We ran DFT-r2SCAN on an O atom (bonded to 2 In and 1 Ga; 3.81 Å from the defect) at an O vacancy (charge 0; the missing O was bonded to 2 In and 1 Ga; nearest metals Ga at 1.8 Å, In at 1.8 Å, In at 2.7 Å, Ga at 2.9 Å and Zn at 3.3 Å) in low-density amorphous InGaZnO$_4$ (5.53 g/cm³) (remark: such values missed their lab check; a learned potential made the glass) and found that its nuclear quadrupole coupling constant C_Q of ¹⁷O is 5.30 MHz and its asymmetry η$_Q$ of the quadrupole coupling tensor is 0.63.
When an O atom (bonded to 2 In and 1 Zn; to 2 In and 2 Zn without the defect; 2.75 Å from the defect) at an O vacancy holding one H (charge +1; as H on metal; the missing O was bonded to 3 In; nearest metals In at 2.0 Å, In at 2.5 Å, Zn at 2.8 Å, In at 2.9 Å and In at 3.3 Å) in amorphous 4:2:3 indium-gallium-zinc oxide is calculated with LAK on r2SCAN geometries (remark: such values missed their lab check; a learned potential made the glass), the nuclear quadrupole coupling constant C_Q of ¹⁷O is 3.59 MHz.